First-principles data

H4PbNCl3 (space group R3), +1.12% shear strain between [1-100] and [0001] by r²SCAN => computed min. direct gap 3.357 eV